## SrRuIrO6 (space group P312)
r²SCAN results
volume per atom: 13.9 Å³ per atom

## chalcopyrite AgGaS2 (space group I-42d)
r²SCAN results
NLO coefficient d_powder: 13.0 pm/V
maximum SHG coefficient d for parallel pump and harmonic polarizations: 17.8 pm/V
nonlinear optical Miller delta δM: 0.090 pm/V

## Ba2Hf3O8 (space group C2/m), at 300 K
r²SCAN results
intragrain lattice thermal conductivity along a for a grain size of 100 nm: 2.5 W m⁻¹ K⁻¹
lattice thermal conductivity along the b axis within a single 100 nm grain: 3.6 W m⁻¹ K⁻¹
lattice thermal conductivity κL of an individual 100 nm crystallite along the c axis: 4.2 W m⁻¹ K⁻¹

## Ba5Er8Zn4O21 (space group I4/m)
r²SCAN results
rms displacement of Ba along c at 298 K: 0.078 Å
rms vibrational amplitude of barium in a direction perpendicular to c at 298 K: 0.083 Å
rms displacement of Er along c at 298 K: 0.062 Å
rms vibrational amplitude of erbium in a direction perpendicular to c at 298 K: 0.062 Å
rms displacement of Zn along c at 298 K: 0.073 Å
rms vibrational amplitude of zinc in a direction perpendicular to c at 298 K: 0.072 Å